Simulation summary

r2SCAN meta-GGA gives the (100) surface of VPd2 (Immm) (12.1 Å film) (remark: doubtful: it includes the strain energy of another functional's geometry) a surface formation energy of 2.13 J/m2. PET-MAD-S 1.6 (machine-learned potential) gives the lanthanum palladium platinum germanide La6PdPt3Ge4 (#5) a cell volume per atom of 25.3 Å^3/atom. r2SCAN meta-GGA gives the gold indium antimonide Au3In5Sb (#44) a cell volume per atom of 24.2 Å^3/atom. HSE06 hybrid DFT predicts that the (001) surface of strontium lanthanum fluoride Sr2LaF8 (#71) (d_slab = 18.2 Å) has a calculated energy band gap of 0.00 eV. DFT (PBEsol) gives a neutral C vacancy in Hf2ZnC (R-3m) (28-atom cell) a N(E) within ~0.4 eV of EF of 0.464 states/eV per atom. HSE06 hybrid DFT predicts that Hf5Nb3In4 (Cm) has a cell volume per atom of 20.7 Å^3/atom. HISS predicts that the (001) surface of calcium cobalt fluoride CaCoF4 (#88) (d_slab = 10.9 Å) has an ionization potential (IP) of 8.55 eV. HSE06 hybrid DFT predicts that Hf2CSe (P63/mmc) has a N(E) within ~0.2 eV of EF of 0.158 states/eV per atom. PET-OMat-S (machine-learned potential) predicts that PbSn2SSe2(110) surface (#139) (d_slab = 8.9 Å) has a surface formation energy of 0.20 J/m2. MACE-MPA-0 (machine-learned potential) predicts that Y3Cu2 intermetallic (#65) has a GH of 20.73 GPa, a Young's modulus (Voigt–Reuss–Hill average) of 54.37 GPa, a Poisson's ratio from the Hill-averaged bulk and shear moduli of 0.311, a speed of sound (longitudinal, polycrystalline) of 3.744 km s⁻¹, a polycrystalline shear wave velocity of 1.959 km s⁻¹ and a θD from the mean sound velocity of 225.5 K. DFT (PBEsol) gives Sc4Rh2Ga intermetallic (#166) a cell volume per atom of 18.6 Å^3/atom. r2SCAN meta-GGA predicts that the (010) surface of CsVSSe2 (P-1) (13.1 Å film) has an ionization potential (IP) of 3.39 eV. r2SCAN meta-GGA gives the (110) surface of VRhNiZn intermetallic (#99) (d_slab = 5.7 Å) an electron work function of 4.73 eV. PBEsol+SOC predicts that a (0001) slab of Fe2Co3 intermetallic (~10 Å thick ({111} of the parent cubic lattice)) (remark: not the ground state) has a magnetic moment per atom of 1.91 μB/atom. HSE06+D3(BJ) gives Nb5O2 (I4/mmm) a cell volume per atom of 13.3 Å^3/atom. r2SCAN meta-GGA predicts that a Si substitutional on Bi in lanthanum bismuth aluminum oxide LaBiAl2O6 (#44) (sublattice concentration 1/4) has a substitution energy E_sub of -0.23 eV. r2SCAN+rVV10 predicts that neutral antisite Sb on the P sublattice in antimony phosphide (#2) (36-atom cell, P-rich growth conditions) (remark: doubtful: it includes the strain energy of another functional's geometry) has a formation energy E_f of 0.26 eV. HISS gives a neutral Au monovacancy in Ti2MoAu intermetallic (#123) (calculated in a cell of 32 atoms) a N(E) within ~0.4 eV of EF of 0.559 states/eV per atom. r2SCAN+SOC gives Sc4BBrCl4 (C2/m) (remark: doubtful: it includes the strain energy of another functional's geometry) a formation enthalpy of -1.87 eV/atom. DFT-LDA predicts that the zirconium oxide Zr3O2 (#167) has a N(E) within ~0.2 eV of EF of 0.247 states/eV per atom. r2SCAN meta-GGA gives the (100) surface of Ni3Fe intermetallic (#129) (d_slab = 3.7 Å) a surface formation energy of 2.46 J/m2. HSE06 hybrid DFT gives a (100) film of YMnPdSi2 (about 8 Å thick, with Re for the outermost Mn) a N(E) within ~0.2 eV of EF of 0.335 states/eV per atom, a spin polarization near EF of 16.49 % and a largest single-site spin moment (m_max) of 3.583 μB. DFT (PBEsol) predicts that Y2Cr3FeCo2C2 (#69) (remark: not the ground state) has an energy relative to the composition-weighted average of YFe2CoC and YCr2CoC in their P4/mmm forms of 2.323 meV atom⁻¹, a Poisson's ratio from the Hill-averaged bulk and shear moduli of 0.294, a speed of sound (longitudinal, polycrystalline) of 6.264 km s⁻¹, a polycrystalline shear wave velocity of 3.385 km s⁻¹ and a θD from the mean sound velocity of 487.9 K. DFT (PBEsol) gives the (001) surface of Rh3Ni2CuAl6 intermetallic (#12) (d_slab = 12.4 Å) a surface formation energy of 1.76 J/m2.